First-principles data

isolated Mn⁰–Pb⁰ atom pair, lowest electronic state found, head-on collision, by centre-of-mass energy | scalar-relativistic CCSD(T) (remark: not checked against measurements; lacks spin-orbit coupling, which matters here) | minimum interatomic separation R_min in a collision at 1 eV 2.113 Å | minimum interatomic separation R_min in a collision at 3 eV 1.963 Å | minimum interatomic separation R_min in a collision at 10 eV 1.721 Å | minimum interatomic separation R_min in a collision at 30 eV 1.463 Å | minimum interatomic separation R_min in a collision at 100 eV 1.164 Å
isolated Ni⁰–Tc⁰ atom pair, lowest electronic state found, head-on collision, by centre-of-mass energy | scalar-relativistic ωB97M-V (remark: not checked against measurements) | minimum interatomic separation R_min in a collision at 1 eV 1.742 Å | minimum interatomic separation R_min in a collision at 3 eV 1.647 Å | minimum interatomic separation R_min in a collision at 10 eV 1.460 Å | minimum interatomic separation R_min in a collision at 30 eV 1.253 Å | minimum interatomic separation R_min in a collision at 100 eV 1.017 Å | minimum interatomic separation R_min in a collision at 300 eV 0.805 Å
isolated Kr⁰–Hg⁰ atom pair, lowest electronic state found, head-on collision, by centre-of-mass energy | scalar-relativistic PBE0 (remark: not checked against measurements) | minimum interatomic separation R_min in a collision at 1 eV 2.590 Å | minimum interatomic separation R_min in a collision at 3 eV 2.227 Å | minimum interatomic separation R_min in a collision at 10 eV 1.845 Å | minimum interatomic separation R_min in a collision at 30 eV 1.529 Å | minimum interatomic separation R_min in a collision at 100 eV 1.215 Å | minimum interatomic separation R_min in a collision at 300 eV 0.962 Å
isolated Ca⁰–Ba⁰ atom pair, lowest electronic state found, head-on collision, by centre-of-mass energy | scalar-relativistic r2SCAN (remark: not checked against measurements; the basis may hold a barely bound electron too tightly) | minimum interatomic separation R_min in a collision at 1000 eV 0.610 Å